Calculated properties

Experimentally, LaSi (Pnma) has a formation enthalpy of -130 kJ/mol (298 K). When FeB-type lanthanum monosilicide is calculated with PET-OMat (a learned potential that was trained on PBE), at its own relaxed structure and not DFT's, the ΔE_f is -0.74 eV per atom.
When GaF3 (R-3c) is measured, a = 5, c = 12.97 Å (VF3 type). We ran r2SCAN+rVV10 on gallium fluoride in R-3c and found that its lattice constant a is 4.848 Å and its unit cell dimension c is 13.120 Å.